crystal & symmetry & case & method & remark & ω$_{max}$(Γ) [cm⁻¹] \\
\hline
BiScSr$_{2}$O$_{6}$ & I4/m, #87 & - & DFT (r2SCAN) & without LO-TO splitting & 723 \\
TiHgCu$_{2}$SSe$_{3}$ & Cm, #8 & shear strain of +3% between the [001] and [010] directions & DFT (r2SCAN) & without LO-TO splitting & 391 \\